Calculated properties

LaSi2 (space group P6/mmm) | r²SCAN | work of adhesion W_ad on Al(111) (r2SCAN) 1.01 J/m² | specific interfacial energy in contact with aluminum (111) using the r2SCAN functional 0.65 J/m² | wetting ratio W_ad/2γ with Al(111) (r²SCAN) 0.53
P21/c La2Si2O7(011)/F-43m AlAs(110) heterostructure | r2SCAN+rVV10 with HSE06 band edges | valence band offset (La2Si2O7 relative to AlAs) -2.40 eV | conduction band offset (La2Si2O7 relative to AlAs) 2.57 eV
R-3m Pt3Te4(0001) grown on Fm-3m YSe(100) | r2SCAN+rVV10 | ideal work of separation (W_sep) 1.19 J/m² | shortest nearest-neighbor distance across the interface 3.05 angstrom | Φ(Pt3Te4) − Φ(YSe) 2.02 eV
I4/mcm W5Si3(110) on F-43m BAs(110) | r2SCAN+rVV10 with HSE06 band edges (remark: this method failed a lab check: a barrier's change between two metals on one substrate) | Φ_Bn 0.860 eV | Φ_Bp 0.895 eV
hexagonal GeSb4Te7 (space group P-3m1) | r2SCAN+D4 | incompressibility 31 GPa
Pnma SrHfO3(010) grown on P4mm BaTiO3(100) | r2SCAN+rVV10 | ideal work of separation (W_sep) 3.10 J/m² | shortest nearest-neighbor distance across the interface 1.92 angstrom | interfacial dipole shift -2.83 eV
Cd2AsBr (space group I-42d) | HSE06 with spin-orbit coupling where it matters, at 300 K | HSE06 hole DOS mass 3.38 mₑ
P-421m BaS3(100) with a P-3m1 Sc2C(01-11) overlayer | r2SCAN+rVV10 with HSE06 band edges (remark: this method failed a lab check: a barrier's change between two metals on one substrate) | Φ_Bn 1.14 eV | Φ_Bp 1.31 eV